DFT results

[r2SCAN+rVV10 shifted to the HSE06 gap] PaS₂Br₂ (#12): refractive index at 589 nm (nearly perpendicular to the ab plane) = 2.11, refractive index at 589 nm (at 10° from a) = 2.32, refractive index at 589 nm (at 8° from b) = 3.71
[r2SCAN+rVV10 shifted to the HSE06 gap] anticotunnite Cs₂S: onset of direct absorption at 1 per μm = 3.55 eV, computed onset above band gap = 0.29 eV, onset of direct absorption at 10 per μm = 4.08 eV, direct absorption at 589 nm = 0.00 per μm, efficiency of an ideal solar cell 0.5 μm thick by direct absorption = 1.0 %
[r2SCAN+rVV10] GeTe₂ (#122): mean Bader basin volume (Ge) = 20.4 Å³, mean Bader basin volume (Te) = 40.6 Å³
[HSE06 hybrid DFT] Ag₂InSe₃ (#9): computed band gap = 0.00 eV
[r2SCAN meta-GGA] K₂BiSi₃O₉ (#146): formation energy = -2.49 eV/atom
[r2SCAN shifted to the HSE06 gap] LuCoH₃ (#63): refractive index at 589 nm (along a) = 6.26, refractive index at 589 nm (along b) = 4.48, refractive index at 589 nm (along c) = 4.23
[r2SCAN meta-GGA] Co₄Ir₅ (#71), 193Ir nuclear gamma resonance (NGR) spectrum: mean isomer shift against Ir metal = 0.62 mm/s
[r2SCAN meta-GGA] YRuIn₄ (#51): reflectance (450 nm) = 50 %, reflectance (550 nm) = 55 %, reflectance (633 nm) = 58 %, reflectance (650 nm) = 58 %